Simulation summary

Co3HfB (space group No. 221) was studied in rSCAN, where its cell volume per atom equals 11 Å³ per atom.